Pb1 Sn1 Te2 (space group R-3m) | r2SCAN+rVV10 | mass density: 7.32 g cm⁻³ | energy relative to the most stable decomposition products: 5 meV atom⁻¹ | cohesive energy (E_coh): 3.28 eV/atom
Ni2 O5 Rh2 (space group Pba2) | r2SCAN+U | highest magnetic moment on any atom: 1.67 μ_B | μ_0M: 0.00 T | lowest energy among non-FM spin configurations, referenced to FM: -23 meV per magnetic atom
Al12 Fe1 (space group Im-3) | r2SCAN meta-GGA | incompressibility: 89 GPa
Bi2 Zn1 Zr1 (space group I4/mcm) | r2SCAN+rVV10 | mass density: 9.95 g cm⁻³ | energy relative to the most stable decomposition products: 224 meV atom⁻¹ | cohesive energy (E_coh): 3.28 eV/atom | DOS at E_F: 0.21 per eV per atom